First-principles data

We ran r²SCAN on Au replacing Ga in zinc-blende GaAs (F-43m, no. 216) (total magnetic moment 3 μB for q = +1 and 2 μB for q = 0) (remark: the spin is unsure; one charge would lose its carrier to a band) and found that its mass-weighted displacement ΔQ between the charge states (+1/0) is 2.75 amu^½ Å and its largest displacement of an atom between the charge states (+1/0) is 0.11 Å. When Si replacing Hf complexed with a vacant O site in monoclinic HfO$_{2}$ (O site surrounded by 3 Hf atoms averaging 2.08 Å away, m$_{tot}$(q = -2) = 0 μB, m$_{tot}$(q = -3) = 1 μB, q = -2 not in its ground-state configuration) is calculated with r²SCAN (remark: it has rearranged away from the named sites; one charge is never the lowest (negative U)), the mass-weighted displacement ΔQ between the charge states (-2/-3) is 4.55 amu^½ Å and the largest displacement of an atom between the charge states (-2/-3) is 0.48 Å.